Calculated properties

r²SCAN+rVV10 gives a slab model of the antipolar orthorhombic Pbca HfO2 (100) surface (free-standing, 6 cation layers) (indexing cell 10.0 Å × 5.2 Å × 5.0 Å, O-to-NH substitution density of 1 per 26 Å² per side) (remark: not checked against measurements) an avg. cation Bader charge, cation layer no. 1 from surface, avg. of both faces of 2.56 e, an avg. cation Bader charge, cation layer no. 2 from surface, avg. of both faces of 2.65 e and an avg. cation Bader charge, cation layer no. 3 from surface, avg. of both faces of 2.66 e.
r²SCAN+rVV10 predicts that a free-standing (010) film of 6 cation layers cut from monoclinic (P21/c) ZrO2 (bare) (remark: not checked against measurements) has an avg. cation Bader charge, cation layer no. 1 from surface, avg. of both faces of 2.62 e, an avg. cation Bader charge, cation layer no. 2 from surface, avg. of both faces of 2.66 e and an avg. cation Bader charge, cation layer no. 3 from surface, avg. of both faces of 2.67 e.
r²SCAN+rVV10 predicts that a T-phase (P42/nmc) Hf0.5Zr0.5O2 (101) film with 8 layers of metal ions and vacuum on both sides (clean slab, Hf and Zr on alternating planes, indexed to a 3.6 × 3.6 × 5.2 Å bulk cell) (remark: not checked against measurements) has an avg. cation Bader charge, cation layer no. 1 from surface, avg. of both faces of 2.67 e, an avg. cation Bader charge, cation layer no. 2 from surface, avg. of both faces of 2.69 e, an avg. cation Bader charge, cation layer no. 3 from surface, avg. of both faces of 2.68 e and an avg. cation Bader charge, cation layer no. 4 from surface, avg. of both faces of 2.68 e.